{"compound": "4H-silicon carbide", "system": "silver-on-silicon substitution (AgSi), 4H polytype, charge +1, spin 1, on the hexagonal site of Si, about C1 symmetry, nucleus: Ag with 4 C at 2.12 to 2.15 Å, part of the defect, 2.14 Å from the atom with the most spin", "method": "PBEsol on HSE06 geometries", "remark": "transition-metal guests' couplings missed their lab check; the orbital term is left out, and may be large", "silver-107 anisotropic hyperfine interaction parameter b (with A∥ = a + 2b) [MHz]": 8.33}
{"compound": "P21/c monoclinic phase of HfO2 with Ba dopants at 6.25% of cation sites and charge-neutralizing O vacancies at 3.12% of sites", "system": "in-plane lattice fixed to the polar phase's (111) plane at -2% biaxial strain, most stable orientation of this phase, one Hf30Ba2O62 special quasirandom structure", "method": "r2SCAN+rVV10", "remark": "not checked against measurements; the monoclinic phase is strongly distorted", "direction-averaged clamped-strain static permittivity": 20.3, "static permittivity normal to the film at fixed strain, with its long axis at about 55° to the film's normal, its twofold axis at about 55° to the film's normal and the normal within its acute angle": 19.9, "average high-frequency dielectric constant ε∞": 4.53, "lowest principal static dielectric constant at constant strain": 15.6, "middle eigenvalue of the static dielectric tensor at fixed strain": 19.9, "largest principal static εr at constant strain": 25.5}
{"compound": "a-InGaO (In:Ga = 3:1)", "system": "In atom (bonded to 6 O; 3.86 Å from the defect) at interstitial H (charge -1; as H on metal; nearest metals In at 1.8 Å, In at 2.0 Å, Ga at 2.9 Å, In at 3.1 Å and In at 3.3 Å)", "method": "r2SCAN meta-GGA", "remark": "such values missed their lab check, which had only other elements; a learned potential made the glass; usually not the lowest form at this charge", "¹¹⁵In NMR quadrupolar coupling parameter C_Q [MHz]": -142, "EFG asymmetry parameter η": 0.83}
{"compound": "InGaZnO4 (amorphous, quench rate = 3 K/ps)", "system": "O atom (bonded to 1 Ga and 3 Zn at 1.87 to 2.05 Å), defect-free quenched configuration #6", "method": "HSE06 on r2SCAN geometries", "remark": "such values missed their lab check; a learned potential made the glass", "¹⁷O NMR quadrupolar coupling parameter C_Q [MHz]": -2.94}
{"compound": "(-111)-oriented monoclinic ZrO2 after surface hydroxylation (4.5 × 10¹⁴ OH/cm² in bridging sites)", "system": "C atom (bonded to H, C and N; one of 2 alike) of intact adsorbed 1,3-dimethylimidazol-2-ylidene, surface concentration Γ = 0.75 nm⁻²", "method": "r2SCAN on r2SCAN+rVV10 geometries", "remark": "a bond of the surface opens", "Q_Bader of C (ground state) [e]": 0.56, "Bader charge of C with the core hole (hole charge included) [e]": -0.79, "adsorbate's uptake of Bader electrons in response to core ionisation (overstates the charge transfer)": 0.13}
{"compound": "β-Si3N4(10-10) with surface densities of 4.5 nm⁻² NH2 and 4.5 nm⁻² NH, following replacement of 1.5 nm⁻² NH2 with Cl", "system": "surface unit cell of 1.32 nm²", "method": "r2SCAN+rVV10", "shift of the vacuum level from the unmodified surface, relative to the potential deep in the slab [eV]": 0.60}
{"compound": "H2F3⁻-mediated Si–N bond breaking in the Si(NHSiH3)2(NH2)-NH2 cluster model of silicon nitride in water", "system": "extra explicit waters: 3, etchant: 1 M, mechanism: associative", "method": "r2SCAN-D4/SMD//B3LYP-D4", "remark": "this method missed its lab check", "ΔG of the reactant complex vs. separated reactants (25 °C) [kJ/mol]": -8.7, "ΔG‡(TS1) vs. separated reactants (Si–F formation, 25 °C) [kJ/mol]": 6.9, "G(adduct intermediate) − G(separated reactants) at 25 °C [kJ/mol]": -50.9, "Gibbs free energy of TS2 (Si–N bond cleavage) relative to the separated reactants at 25 °C [kJ/mol]": -26.3, "relative Gibbs energy of the post-reaction complex (25 °C, separated reactants as zero) [kJ/mol]": -99.7}
{"compound": "hydroxylated monoclinic HfO2(001), with 7.6 bridging OH per nm²", "system": "reaction O-H* + O-ZnEt* → (O)2Zn* + C2H6 (later ligand exchange; following O-H* + ZnEt2 → O-ZnEt* + C2H6; the grafted Zn is bonded to two O and one OH of the surface), 1.06 nm² cell", "method": "rev-vdW-DF2//r2SCAN+rVV10", "remark": "r2SCAN+rVV10 missed its lab check on barriers", "activation energy [eV]": 1.66}
{"compound": "aqueous Al(OH)F(H2O)-OAl(OH)2(H2O)", "system": "before any attack on the bond shown by the dash", "method": "ωB97M-V/SMD//B3LYP-D4", "WBI(Al–O_leaving)": 0.42, "intrinsic atomic orbital partial charge on the central aluminum atom [e]": 1.63, "q_IAO(leaving O) [e]": -0.90, "ε_HOMO [eV]": -11.064, "LUMO level (possibly a diffuse orbital) [eV]": 0.418}
{"compound": "zinc at the coincidence-lattice interface between Cu(111) and the N-terminated (000-1) face of wurtzite-structure AlN", "system": "minimum-energy site, areal solute density 1/0.72 nm⁻², commensurate 13:9 surface cells, θ = 13.9°, ε(AlN) = -2.2%, -2.2%", "method": "r2SCAN meta-GGA", "remark": "an idealized interface, with no sites tried inside the AlN", "shortest Zn–N interatomic distance involving the solute [Å]": 1.91, "shortest Zn–Cu interatomic distance involving the solute [Å]": 2.40, "Bader charge of the Zn solute [e]": 0.59, "Voronoi volume of the Zn solute [Å^3]": 14.6}
{"compound": "AlH3Cl* → AlH2Cl* + H* on the Al-terminated NiAl(100) surface", "method": "rev-vdW-DF2", "Al-H bond length in the transition state (breaking bond) [Å]": 2.73, "magnitude of the TS imaginary frequency with the slab atoms held fixed [cm^-1]": 74, "net adsorbate charge at the transition state from Bader analysis [e]": -1.92, "ZPE(TS) − ZPE(reactant state) [eV]": -0.05}
{"compound": "bixbyite In2O3", "space_group": "Ia-3", "system": "C on O's site, net spin 1 μB at charge +5 and 0 μB at charge +4, in a metastable form at charge +4", "method": "DD-r2SCAN", "remark": "it has rearranged away from the named sites; one charge is never the lowest (negative U); the same atoms are lower as another defect; an unsure charge correction", "(+4/+5) thermodynamic transition level above the valence band edge [eV]": 2.00, "(+4/+5) thermodynamic transition level below the conduction band edge [eV]": 1.52}
{"compound": "β-gallium oxide", "system": "germanium–calcium complex (GeGa–CaGa), q = +1, S = 1/2, 4-fold and 6-fold coordinated Ga sites with mean O–Ga distances of 1.84 and 2.00 Å, approximate C1 symmetry", "method": "HSE06 hybrid DFT", "total spin-up minus spin-down population of the Ca atoms [electrons]": 0.00, "total spin-up minus spin-down population of the Ga atoms [electrons]": -0.01, "total spin-up minus spin-down population of the Ge atoms [electrons]": 0.00, "total spin-up minus spin-down population of the O atoms [electrons]": 1.02}
{"compound": "α-alumina", "space_group": "R-3c", "system": "nitrogen–magnesium complex (NO–MgAl), C1 geometry, q = +1", "method": "r2SCAN meta-GGA", "nitrogen–oxygen bond distance in the defect center [Å]": 1.454, "average distance between the defect Mg atom and 2 neighboring O atoms [Å]": 1.887, "net μ_spin [μB]": 1}
{"compound": "reaction Ta((CH3)3CN)(N(CH3)2)N* + H* → Ta((CH3)3CN)N* + HN(CH3)2* on N-terminated ε-TaN(10-11)", "method": "optB88-vdW//rev-vdW-DF2", "remark": "this method puts whole depositions too far uphill", "energy change of the surface reaction, each species adsorbed on its own [eV]": 0.99}
{"compound": "a single W adatom on Ru(0001) with Ge in a quarter of its top layer", "method": "DFT (PBEsol)", "remark": "the same calculation in r2SCAN+rVV10 missed its lab check on metal adatoms; the added element's arrangement is assumed", "atomic adsorption energy with respect to the isolated atom (negative means binding) [eV]": -7.084}
{"compound": "Si(111) with adsorbed H covering the rest of the surface", "system": "band of the symmetric Si-H stretch of SiH2 bonded to two Si (one mode per cell) at the reacting site after the step Si2H6(g) → Si2H5* + H* (at two neighbouring top atoms (bare Si and bare Si)), 1.2 nm² supercell", "method": "rev-vdW-DF2", "remark": "not checked against measurements; the product may have lower forms", "absolute IR intensity A per cell (E-field perpendicular to the surface) [km/mol]": 2.3}
{"compound": "bare AlN(10-10)", "system": "C atom (in C2H5; bonded to 3 H and C) of the adsorbed product of the step ZnEt2 → ZnEt* + Et*, coverage 1.08 per nm²", "method": "r2SCAN ΔSCF on r2SCAN+rVV10 geometries", "remark": "not checked against measurements; the product may have lower forms", "core-level C 1s binding-energy shift relative to C bonded to 3 H and C in gaseous ZnEt2 [eV]": -0.84, "initial-state part of the C 1s shift (relative to C bonded to 3 H and C in gaseous ZnEt2) [eV]": 0.71, "final-state contribution to the C 1s core-level binding-energy shift relative to C bonded to 3 H and C in gas-phase ZnEt2 [eV]": -1.55}
{"compound": "a-InZnO (In:Zn = 2:1)", "system": "O atom (bonded to 3 In and 1 Zn; 2.90 Å from the defect) at an O vacancy holding one H (charge -1; as H on metal; the missing O was bonded to 3 In and 1 Zn; nearest metals In at 1.8 Å, In at 2.3 Å, Zn at 2.7 Å, In at 3.7 Å and In at 3.8 Å)", "method": "HSE06 on r2SCAN geometries", "remark": "such values missed their lab check; a learned potential made the glass; it may ionize in a larger cell; metals trap two of the electrons, and in HSE06 such forms are almost never as stable as charge +1; the sign means little, as η is near 1", "¹⁷O NMR quadrupolar coupling parameter C_Q [MHz]": 1.42}
{"compound": "Rh(111)-supported Ta5 cluster", "system": "not reacted with the substrate", "method": "r2SCAN+rVV10", "remark": "this method missed its lab check; the program warned about an electronic state; the slab's magnetism may be an artefact", "heaped or upright form energy, taken relative to the flat-lying form [eV]": 1.10}
{"compound": "h-boron nitride", "space_group": "P6_3/mmc", "system": "magnesium–boron complex (MgB–BN), at the measured lattice, charge +1, atom: B with 2 N at 1.45 to 1.46 Å, 1.5 Å from the defect", "method": "r2SCAN meta-GGA", "remark": "the vacancy's electrons may be shared out unevenly", "QTAIM atomic charge of B in the ground state [e]": 1.19, "Bader charge difference Δq of B (defective minus pristine crystal) [e]": -1.03}
{"compound": "Dy2O3", "space_group": "Ia-3", "system": "Cu on Dy's site, on the 8a site with 6 O neighbours at a mean 2.28 Å", "method": "r2SCAN with HSE06 band edges", "remark": "this method missed its lab check on levels", "ZPL (h⁺ capture at q = -2) [eV]": 3.27, "Franck–Condon shift for hole capture at charge -2 [eV]": 1.50, "classical activation barrier to radiationless hole capture at a centre of charge -2 [eV]": 0.52}
{"compound": "wurtzite gallium nitride", "system": "lithium–indium complex (LiGa–InGa), charge -2, atom: Li with 4 N at 2.00 to 2.04 Å, part of the defect", "method": "r2SCAN ΔSCF", "remark": "such values missed their lab check, which had only other elements", "ΔEB(Li 1s) relative to Li_Ga (q = -2) [eV]": -0.05, "initial-state component of the Li 1s XPS chemical shift, referenced to lithium substituting for gallium in the -2 charge state [eV]": -0.02, "final-state contribution to the Li 1s core-level shift relative to Li on the Ga site in charge state -2 [eV]": -0.03}
{"compound": "hexagonal wurtzite Zn0.67Mg0.33O(0001) slab between the Al-terminated (001) surfaces of two CoAl electrodes shorted together", "system": "N = 8 cation planes, zigzag-chain ordering of the minority cation, CoAl (CsCl type) strained to the film, monodomain", "method": "r2SCAN+rVV10", "remark": "not checked against measurements; an interface reacted; sensitive to the k-mesh; carriers spilled into the film in r2SCAN+rVV10, so barriers and fields reflect a pinned band edge, not the interface", "electric displacement D at the film center [μC/cm2]": 82.0}
{"compound": "(100) face of germanium in the 2×1 reconstruction, with each dimer passivated by one OH and one H and OH confined to one side of the row", "system": "etch step (*Ge)2(*GeH)Ge(OH) + HF(g) + HF(g) → (*Ge)(*GeH)GeF(OH) + *GeH + HF(g) (HF breaking the Ge-Ge back bond, with a second HF as the proton's relay), at the Ge initially bonded to O at 1.80 Å and to Ge at 2.44, 2.45 and 2.52 Å, breaking its 2.44 Å bond, 1.28 nm² cell", "method": "r2SCAN+rVV10", "remark": "this method missed its lab check on barriers; the relay never takes the proton", "Ea (from the adsorbed state) [eV]": 1.95, "transition state energy ETS referenced to the free reactants [eV]": 0.25, "activation energy of the reverse reaction starting from the adsorbed products [eV]": 1.01}
{"compound": "pristine Mo(110)", "system": "band of the antisymmetric C-H stretch of CH3 bonded to C (6 modes per cell) at the reacting site after the step SiH3(NiPr2) → SiH3* + NiPr2*, 1.1 nm² supercell", "method": "r2SCAN+rVV10", "remark": "such values missed their lab check in r2SCAN+rVV10; the product may have lower forms", "intensity-weighted centroid of the harmonic frequencies [cm^-1]": 3110, "Morse estimate of the anharmonic vibrational wave number [cm^-1]": 2977, "harmonic vibrational frequency upon H-to-D isotopic substitution [cm^-1]": 2303}
{"compound": "bare Ir(111) surface", "system": "N atom (in a molecule with no bond to the surface; bonded to H and 2 Si) of intact adsorbed SiMe3(NHSiMe3), surface concentration Γ = 0.98 nm⁻²", "method": "r2SCAN ΔSCF on r2SCAN+rVV10 geometries", "remark": "its lab check passed, but had no case like this; at best metastable, as a reacted form is lower", "N 1s core-level binding energy relative to EF (calibrated against one experimental peak) [eV]": 396.74}
{"compound": "intermediate of the gas-phase silylation Ir(acac)(cod) + SiH2Cl2 → Ir(SiHCl2)(cod) + Hacac", "system": "singlet, whose only reacting bonds are the old Ir-O and the new Ir-Si; Hacac: acetylacetone (enol), acac: acetylacetonate, cod: 1,5-cyclooctadiene", "method": "PW6B95-D3(BJ)//ωB97X-D3(BJ)", "remark": "not checked against measurements", "H − H(separated reactants) at 298 K [kJ/mol]": -68.3}
{"compound": "a shorted capacitor of wurtzite Ga0.67Sc0.33N (0001) between Rh-ended RhAl(001) electrodes", "system": "8 cation planes thick, ordered alloy with zigzag chains of the rarer cation, CsCl-type RhAl strained to fit the film, abrupt single-domain model", "method": "r2SCAN+rVV10", "remark": "not checked against measurements", "out-of-plane zero-field polarization of the structure at the film center, relative to the layered hexagonal phase [μC/cm2]": 112.8, "electric displacement D at the film center [μC/cm2]": 111.2, "relative change in out-of-plane lattice spacing from bulk to film center at the same in-plane lattice [%]": -0.2, "mean bulk cation–anion polar displacement along the out-of-plane direction [Å]": 0.58}
{"compound": "short-circuited Pt(111)/Hf0.5Zr0.5O2(111)/Pt(111) capacitor with the film in the ferroelectric Pca2_1 phase", "system": "6 cation planes thick, ordered alloy, fcc Pt strained to fit the film, abrupt single-domain model, polarization counted from cubic fluorite, with 1/2 O added and 1/2 H added for each outermost cation at its top interface, polarized toward the top interface, at the interface that the polarization points away from", "method": "r2SCAN+rVV10", "remark": "not checked against measurements; an electrode reconstructed", "surface density of contacts between the film's O and the electrode's Pt [per nm²]": 6.6, "shortest contact distance between film O and electrode Pt atoms [Å]": 2.01, "average O(film)–Pt(electrode) contact distance [Å]": 2.11, "surface density of contacts between the film's Hf and the electrode's Pt [per nm²]": 13.3, "shortest contact distance between film Hf and electrode Pt atoms [Å]": 3.05, "average Hf(film)–Pt(electrode) contact distance [Å]": 3.46}
{"compound": "pristine W(110)", "system": "band of the in-plane vibration of H bonded to three W (mixed with the up-and-down vibration of H bonded to three W; the higher in wavenumber of 2 such; one mode per cell) at the reacting site after the step aniline → NHPh* + H* (aniline dissociates at a bond to H), 1.1 nm² supercell", "method": "rev-vdW-DF2", "remark": "such values missed their lab check in r2SCAN+rVV10; the product may have lower forms", "harmonic wavenumber [cm^-1]": 861}
{"compound": "H diffusion along the Σ13 (320)[001] symmetric tilt grain boundary in fcc Cu", "method": "DFT (PBEsol)", "remark": "the same calculation in r2SCAN missed its lab check", "energy barrier for interstitial hydrogen migration parallel to [001] [eV]": 0.29, "energy barrier for interstitial hydrogen migration parallel to [2-30] [eV]": 0.68}